DFT results

When Ir on the Si site in 4H-SiC (4H polytype, charge 0, spin 1/2, on the hexagonal site of Si, about Cs symmetry, nucleus: C with 3 Si at 1.86 to 1.90 Å and 1 Ir at 1.99 Å, 1.99 Å from the atom with the most spin, mean of 2 alike) is calculated with r2SCAN on HSE06 geometries (remark: in a test radical the isotropic part was over 25% off the all-electron value), the isotropic ¹³C hyperfine coupling a is -0.98 MHz and the axial ¹³C hyperfine coupling b (A∥ = a + 2b) is 5.03 MHz.
We ran DFT-HSE06 on the complex formed by Al at a substitutional site and B at a substitutional site in cubic diamond (C) (charge -1, spin 1/2, about C3v symmetry, nucleus: C with 4 C at 1.51 to 1.56 Å, 4.23 Å from the atom with the most spin, mean of 3 alike) and found that its isotropic ¹³C hyperfine coupling a is 3.30 MHz, its axial ¹³C hyperfine coupling b (A∥ = a + 2b) is 1.15 MHz, its net spin on the atom (in its Voronoi cell) is 0.007 electrons, its net s spin on the atom (in its PAW sphere) is 0.001 electrons and its net p spin on the atom (in its PAW sphere) is 0.004 electrons.